Simulation summary

compound; symmetry; system; functional; remark; result
Co8NbTa2Ti; #156; neutral Co vacancy (VCo) (site 3 of 4), simulation box of 36 atoms; PBEsol; doubtful; net spin moment of the cell 7.649 μB
NaBiS2 (sodium bismuth sulfide); #166; neutral Na vacancy (VNa), simulation box of 28 atoms; LDA; doubtful; "net spin moment of the cell 0.000 μB; largest spin moment on one atom 0.000 μB"
Al2AsP; #160; neutral native P interstitial (P_i), biaxially strained by -1% in the (0001) plane ({111} in cubic notation), cell of 28 atoms; rSCAN; -; "net spin moment of the cell 1 μB; largest spin moment on one atom 0.130 μB"
ZnSiN2 (zinc silicon nitride); #156; neutral antisite Zn on the Si sublattice (ZnSi), simulation box of 36 atoms; PBE; doubtful; "net spin moment of the cell 0.206 μB; largest spin moment on one atom 0.058 μB"
Al3AsGa2P4; #8; neutral antisite Ga on the P sublattice (GaP) (site 3 of 4), simulation box of 30 atoms; PBEsol; doubtful: the moment doesn't fit the electron count, so bands are partly filled on this k-mesh; "net spin moment of the cell 0.976 μB; largest spin moment on one atom 0.173 μB"
GaIn3Se3Te; #156; Sb replacing Te (SbTe), on 1 of 4 sublattice sites; PBEsol+D3; doubtful: the moment doesn't fit the electron count, so bands are partly filled on this k-mesh; "net spin moment of the cell 0.575 μB; largest spin moment on one atom 0.234 μB"
CoGeMgO4; #74; neutral antisite Mg on the Co sublattice (MgCo), simulation box of 28 atoms; BLYP; -; "net spin moment of the cell 3 μB; largest spin moment on one atom 2.529 μB"
InLa3N6Sc2; #156; neutral N vacancy (VN) (site 6 of 6), simulation box of 36 atoms; PBE; doubtful; net spin moment of the cell 0.904 μB
SnSSe; P3m1; Nb substituting for Sn (site 2 of 2), 25% Nb; LDA; doubtful; "net spin moment of the cell 0.008 μB; largest spin moment on one atom 0.004 μB"
SnGeSi4N8; Pm; neutral N vacancy (site 7 of 8), 28-atom cell; PBE; doubtful: the moment doesn't fit the electron count, so bands are partly filled on this k-mesh; "net spin moment of the cell 0.621 μB; largest spin moment on one atom 0.120 μB"
AlGa2N4Sc; #156; Mg replacing Sc (MgSc), on 1 of 4 sublattice sites; PBEsol; doubtful: the moment doesn't fit the electron count, so bands are partly filled on this k-mesh; "net spin moment of the cell 0.747 μB; largest spin moment on one atom 0.099 μB"
Al5As4P; #160; neutral native P interstitial (P_i), simulation box of 30 atoms; PBE; doubtful; "net spin moment of the cell 0.421 μB; largest spin moment on one atom 0.050 μB"